{"compound": "Ta3W2Nb3", "space_group": "Imm2", "system": "at 8 GPa", "method": "LDA", "calculated band gap [eV]": 0.00}
{"compound": "ilmenite CdSnO3", "experimental value": "band gap 3.07 eV (ilmenite)", "method": "r2SCAN", "calculated band gap [eV]": 1.75}
{"compound": "W2PtAl3", "space_group": "R-3m", "system": "on the lattice of Ta2PtAl3", "method": "PBEsol", "calculated band gap [eV]": 0.00}
{"compound": "Bi4As2O3", "space_group": "P-3m1", "method": "rVV10", "calculated band gap [eV]": 0.00}
{"compound": "MnTiSb2", "space_group": "P-3m1", "system": "spins up-up-down", "method": "PBEsol", "calculated band gap [eV]": 0.00}
{"compound": "LaAuTiO4", "space_group": "P4/nmm", "system": "at 9 GPa", "method": "AM05", "calculated band gap [eV]": 0.00}
{"compound": "Hf2N2Se", "space_group": "P6_3/mmc", "system": "-0.8% biaxial strain in the (0001) plane", "method": "HSE06", "calculated band gap [eV]": 1.44}
{"compound": "AsCl5", "space_group": "P2_1/c", "system": "on the lattice of SbCl5", "method": "LC-ωPBE", "calculated band gap [eV]": 8.16}
{"compound": "Nb4O5", "space_group": "P4_2/nmc", "system": "-2.4% biaxial strain in the (110) plane", "method": "PBEsol", "calculated band gap [eV]": 0.00}
{"compound": "BaAgNaSe2", "space_group": "Cmme", "method": "HSE06", "calculated band gap [eV]": 1.90}
{"compound": "YOF", "space_group": "R-3m", "system": "on the lattice of BiOF", "method": "DD-r²SCANH", "calculated band gap [eV]": 7.55}
{"compound": "PdGe2", "space_group": "Cmce", "system": "on the lattice of CoGe2", "method": "HISS", "calculated band gap [eV]": 0.00}
{"compound": "MgCdHg2Se4", "space_group": "R3m", "system": "R3m order with 30% unlike pairs", "method": "r2SCAN", "calculated band gap [eV]": 0.22}
{"compound": "La3Y2AlO9", "space_group": "P3m1", "method": "HSE06", "calculated band gap [eV]": 3.99}
{"compound": "Au6In5", "space_group": "C2/m", "system": "-1.5% uniaxial strain along [100]", "method": "BLYP", "calculated band gap [eV]": 0.00}
{"compound": "ZrMoWO8", "space_group": "Cm", "system": "+1.5% uniaxial strain along [010], other dimensions held", "method": "GLLB-SC", "calculated band gap [eV]": 5.03}